First-principles data

* GaNPSb (space group P3m1): HSE06 E_form 0.18 eV/atom
* MnRu2Sb (space group R-3m): HSE06 total magnetic moment per atom 0.00 μB per atom
* L10 PtV, -2% [001] uniaxial strain: PET-OMat-S (machine-learned potential) E_strained − E_unstrained 5.126 meV/atom, uniaxial stress σ (positive in tension) -5.704 GPa
* CaRhP (space group P63/mmc): PBEsol frequency of the lowest Γ-point optical mode (negative values denote imaginary frequencies) 74.75 cm^-1
* BrLa3O4 (space group P4/mmm): r2SCAN+D4 electron effective mass m* 0.53 m_0
* Al2LuSi2 (space group P-3m1): mBEEF calculated bandgap 0.00 eV
* N3WY (space group R3c), -3% [11-20] uniaxial strain: LDA average electronic part of the relative permittivity 12.41, static refractive index n(0) averaged over directions 3.522
* BiO8Sb3 (space group C2), +3% (001) biaxial strain, out-of-plane dimension fixed: PBEsol frequency of the lowest Γ-point optical mode (negative values denote imaginary frequencies) 45.35 cm^-1, average electronic part of the relative permittivity 5.606, static refractive index n(0) averaged over directions 2.368